Simulation summary

HfZrO4 (HZO) (space group Pc), Y at the Hf position (Y_Hf), net magnetization 2 μB (q = +1), 1 μB (q = 0), metastable geometry for q = 0 / r2SCAN meta-GGA (remark: the same atoms are lower as another defect; one charge would lose its carrier to a band; the host also self-traps holes; from an extrapolated curve; such barriers missed their lab check, and real ones can be far lower) / classical thermal barrier for hole capture from the 1D configuration-coordinate model, starting charge state 0: 0.20 eV / ΔE_b for h⁺ capture (Marcus), initial charge state 0: 0.20 eV
amorphous In-Zn oxide (In:Zn = 1:1), O atom (of a hydroxyl; neighbours Zn at 2.01 Å (which has 4 O), In at 2.15 Å (5 O), In at 2.23 Å (7 O); H at 0.997 Å; 1.0 Å from the defect) at interstitial H (charge -1; as a hydroxyl; nearest metals Zn at 2.4 Å, Zn at 2.5 Å, In at 2.5 Å, In at 2.6 Å and In at 2.7 Å) / LAK ΔSCF on r2SCAN geometries (remark: a learned potential made the glass; it may ionize in a larger cell; metals trap two of the electrons, and in HSE06 such forms are almost never as stable as charge +1; includes a lasting rearrangement of the glass; without the cell's charged background, about 0.2 eV higher per unit of positive charge) / O 1s core-level binding energy shift relative to the O average in the defect-free film: 1.34 eV